{"formula": "Ta(OMe)5 adsorbed on α-cristobalite SiO2(101) with 4.9 single silanols per nm²", "case": "undissociated, 0.61 molecules/nm²", "xc": "r2SCAN+rVV10", "deformation energy of the surface [eV]": 0.29, "adsorbate distortion energy [eV]": 0.56, "E_int between the deformed adsorbate and surface [eV]": -2.26, "nonlocal dispersion component of E_ads [eV]": -0.53}